First-principles data

formula; space group; system; functional; remark; surface energy [J m-2]
omega-Hf(11-20) surface; -; -; r2SCAN; -; 2.06
Mg3CdTe4; P-43m; (110) surface; r2SCAN+rVV10; -; 0.45
Ba2NaO(001) surface; Cmme, No. 67; -; r2SCAN+rVV10; -; 0.28
CuNi2B(001) surface; C2/m, No. 12; spin-restricted; r2SCAN; -; 1.91
Ga3CuAs2Te2(210) surface; C2, No. 5; -; r2SCAN; -; 0.54
CdCu2SiTeSe3(010) surface; Cm, No. 8; -; r2SCAN; -; 0.49
Tb4CoAg; F-43m; (111) surface, no spin; r2SCAN; -; 1.03
OsV(111) surface; Pm-3m, No. 221; -; r2SCAN; -; 3.21
InRhEr(20-21) surface; P-62m, No. 189; -; r2SCAN; -; 1.27
CuAu-ordered AlInAs2(100) surface; -; -; r2SCAN; -; 0.70
ZnSrH4(103) surface; I41/a, No. 88; -; r2SCAN; -; 0.50
α-ZrSi(210) surface; -; -; r2SCAN; -; 1.57
Ge7Si25(021) surface; P1, No. 1; -; r2SCAN; may be polar; 1.56
ZnHf3O(130) surface; Cmcm, No. 63; -; r2SCAN; -; 1.74
ScVB4; P6/mmm; (10-13) surface; r2SCAN; -; 3.06
Nb2Ba4O9(11-20) surface; P-62m, No. 189; -; PBEsol; -; 0.66
Rb2Sb4O11(110) surface; C2/m, No. 12; -; r2SCAN; -; 0.88
FeCr2Se4; C2/m; (201) surface; r2SCAN; -; 0.56
Ga2Mg4Sr(010) surface; Cmmm, No. 65; -; r2SCAN; -; 0.80
Mg3Se2S(110) surface; Cmc21, No. 36; -; r2SCAN; -; 0.55
Tl4As2S5; Cm; (20-1) surface; r2SCAN+rVV10; -; 0.25
FeMnSi2(111) surface; P21, No. 4; -; r2SCAN; -; 2.01
Ga4GeAs2Te(101) surface; I-42m, No. 121; -; r2SCAN+rVV10; -; 0.87
SrCaGa4O8; Imm2; (011) surface; r2SCAN; -; 1.25